| Formula | Symmetry | Case | Method | Remark | Formation energy [eV] |
|---|---|---|---|---|---|
| Ti5Mo3 | Pmm2 | neutral B interstitial, 32-atom cell, Mo-rich | r2SCAN+SOC | doubtful: it includes the strain energy of another functional's geometry | -0.20 |